1. tetragonal BaGe₂P₂ (space group P4₂mc): r2SCAN energy of formation -0.63 eV per atom